Compound	Symmetry	Case	Functional	ΔE_f [eV]
YFeGe2	P21/m	neutral Fe vacancy, Fe-rich	r²SCAN	-0.16
double perovskite La2MgZrO6	-	neutral point defect Va_O, under oxygen-rich conditions	r²SCAN	6.87